We ran ωB97M-V/SMD//B3LYP-D4 on the first transition state in the aqueous cleavage of the Si-C bond of Si(OSiH3)2(OH)-CH3 (a cluster model of a low-k organosilicate) by OH⁻ with N(CH3)4⁺ (3 further explicit waters, etchant at 1 mol/L, its parts already together, associative path; at this point: Si-O forms) and found that its Si–C(leaving group) Wiberg bond index is 0.80, its q_IAO(central Si) is 1.79 e, its leaving-carbon IAO charge is -0.91 e and its WBI of the forming Si–O bond is 0.17. When the etch step *InCl + Cl2(g) → *InCl-Cl + Cl (on 1 As), where Cl is shared with In (Cl2 splitting its Cl-Cl bond; once the site has reacted with 1 Cl2) on InAs (110) surface, no adsorbates (surface unit cell of 1.57 nm²) is calculated with rev-vdW-DF2//r2SCAN+rVV10 (remark: not checked against measurements), the adsorption energy E_ads prior to reaction, with negative values for exothermic adsorption is -0.54 eV and the energy change from the separated reactants to the product is -2.30 eV. When an O atom (bonded to 1 In, 1 Ga and 2 Zn; to 1 Ga and 2 Zn without the defect; 2.92 Å from the defect) at an O vacancy holding two H (charge +2; as one H on metal and a hydroxyl; the missing O was bonded to 2 In and 2 Zn; nearest metals In at 1.9 Å, Zn at 2.1 Å, Zn at 2.2 Å, In at 2.6 Å and Zn at 3.7 Å) in amorphous In-Ga-Zn-O (In:Ga:Zn = 5:1:3) is calculated with HSE06 on r2SCAN geometries (remark: such values missed their lab check; a learned potential made the glass), the nuclear quadrupole coupling constant C_Q of ¹⁷O is 3.88 MHz. We ran r2SCAN meta-GGA on an In_Ge-Si_Ge pair in Ge (germanium) (at the measured lattice, charge -1, atom: Ge with 3 Ge at 2.43 Å and 1 In at 2.56 Å, 2.6 Å from the defect) and found that its QTAIM atomic charge of Ge in the ground state is -0.12 e and its Δq_Bader(Ge) relative to the pristine bulk is -0.12 e. We ran HISS on Si on Hf's site near the interface of monoclinic HfO2(001) on amorphous SiO2 (5.8 Å into the monoclinic HfO2 from interface 1, at a site bonded to 7 O, Fermi level at the VBM of monoclinic HfO2, against Si and hcp Hf) (remark: one site in one model; a hybrid's energy for a metal is a doubtful reference; not checked against measurements) and found that its ΔH_f (q = 0) is 4.82 eV, its ΔH_f (q = -1) is 10.40 eV and its ΔH_f (q = -2) is 16.19 eV. We ran PBEsol ΔSCF on r2SCAN+rVV10 geometries on a Ga atom (in C2H6GaO3; bonded to O and C, and to 2 O of the surface) of the adsorbed product of the step O-GaMe2* + O3 → O-GaMe(OOOMe)* (earlier: GaMe3 binds at O-H and loses Me as CH4) on α-cristobalite SiO2 (101) with silanol number α_OH = 4.9 nm⁻² (single silanols) (0.61 nm⁻² coverage) (remark: its lab check passed, but had no case like this; its calibration, in a metal, may not carry over; the product may have lower forms) and found that its Ga 2p3/2 binding energy (referenced to the vacuum level of the adsorbate-free surface, calibrated to one measured line) is 1123.31 eV. We ran DD-PBE0 on F on O's site in amorphous Ga-Zn oxide (Ga:Zn = 1:2) (at an O site originally bonded to Ga at 1.86 Å, Ga at 1.88 Å, Zn at 1.96 Å, Fermi level at the conduction band minimum, against ½F2 and ½O2) (remark: a learned potential made the glass; not checked against measurements; one site in one model) and found that its charged-state formation energy (q = +1) is 0.40 eV and its charged-state formation energy (q = -1) is 0.27 eV. When an In atom (bonded to 5 O; to 6 O without the defect; 2.24 Å from the defect) at an O vacancy (charge +2; the missing O was bonded to 2 In and 1 Ga; nearest metals In at 2.2 Å, In at 2.2 Å, Ga at 2.9 Å, In at 3.1 Å and Ga at 3.2 Å) in amorphous In-Ga oxide (In:Ga = 2:1) is calculated with LAK on r2SCAN geometries (remark: such values missed their lab check, which had only other elements; a learned potential made the glass), the quadrupole coupling constant C_Q of ¹¹⁵In is -192 MHz. When an O atom (bonded to H and C, and to Zn of the surface; accepting an H bond from O, donating an H bond to O) of intact adsorbed acetylacetone (enol) on hydroxylated wurtzite ZnO(0001), with 5.6 bridging OH per nm² (coverage 0.92 per nm²) is calculated with r2SCAN ΔSCF on r2SCAN+rVV10 geometries (remark: not checked against measurements; the slab has an unscreened polarization field; at best metastable, as a reacted form is lower; a bond of the surface opens), the O 1s CLS relative to the O bonded to H and C in gas-phase acetylacetone (Hacac) is -3.16 eV, the initial-state part of the O 1s shift (relative to O bonded to H and C in gaseous Hacac) is -1.56 eV and the final-state (screening) part of the O 1s shift (relative to O bonded to H and C in gaseous Hacac) is -1.60 eV. When an O atom (neighbours Zn at 1.89 Å (which has 4 O), In at 2.04 Å (4 O), In at 2.20 Å (6 O)) in amorphous In-Ga-Zn oxide (In:Ga:Zn = 2:3:1) (defect-free, quenched sample 3, 1 eV broadening, energy scale calibrated to ZnO's measured peak) is calculated with LAK with a full core hole on r2SCAN geometries (remark: such values missed their lab check; a learned potential made the glass), the E_onset (O K-edge, σ = 0.25 Mb) is 530.43 eV, the centre of gravity of the oxygen K-edge X-ray absorption spectrum over 528–548 eV is 538.40 eV, the O K-edge NEXAFS peak position (1st of 3) is 532.4 eV, the E_peak (O K-edge XAS, 2nd of 3 peaks) is 537.7 eV and the energy of the 3rd of 3 peaks in the O K-edge XAS spectrum is 542.3 eV. We ran r2SCAN on HSE06 geometries on Sc on Hf's site next to Y on Zr's site in HfZrO4 (space group Pc) (polar orthorhombic phase, Hf and Zr in alternate (001) planes, charge -1, spin 1/2, about C1 symmetry, nucleus: O with 2 Hf at 2.04 to 2.24 Å and 1 Zr at 2.18 Å, 2.45 Å from the atom with the most spin) (remark: this charge is never the stable one) and found that its nuclear quadrupole coupling constant of ¹⁷O is -2.77 MHz and its Voronoi atomic spin population ρ is 0.183 electrons. We ran optB88-vdW//rev-vdW-DF2 on the reaction Co(acac)2* + O* → Co(acac)* + CH3C(O)2CHC(CH3)O* on Co(0001) (acac: acetylacetonate) (remark: the same calculation in rev-vdW-DF2 missed its lab check; only an estimate, as no saddle converged) and found that its energy barrier measured from the isolated adsorbed reactants is 2.64 eV. When CF2(a) → CF(a) + F(a) on the Rh(100) facet is calculated with optB88-vdW//rev-vdW-DF2 (remark: the same calculation in rev-vdW-DF2 missed its lab check), the activation energy (E_a) relative to the adsorbed reactant state is 0.30 eV. When the ligand transfer F* + AlCl(CH3)2 → CH3* + AlFCl(CH3), which hands CH3 to a top Zn atom (originally bonded to 5 F; already with 1 CH3 in place of as many F) on ZnF2(110) (surface unit cell of 1.65 nm²) is calculated with RPBE//r2SCAN+rVV10 (remark: r2SCAN+rVV10 missed its lab check on barriers; a higher saddle may lie on the way; a lower path may exist; the barrier may be largely the molecule's release from another site), the intrinsic activation energy (relative to the adsorbed reactant) is 1.65 eV, the E_TS − E_separated reactants is 0.70 eV and the activation energy of the reverse reaction, measured from the adsorbed products is 1.00 eV. When Sn migration by the vacancy mechanism in V2AlC (space group P63/mmc) (on Al's site, paired with a vacancy of Al) is calculated with RPBE on r2SCAN geometries (remark: not checked against measurements), the impurity–vacancy binding energy (positive if attractive) is 0.34 eV. We ran PBEsol on r2SCAN geometries on Y substituted at the Ni position in non-crystalline Ni50Ta50 (arithmetic mean over sites) (remark: not checked against measurements; a learned potential made the glass; only 2 sites gave a value) and found that its substitution energy relative to bulk Y and bulk Ni is 2.41 eV.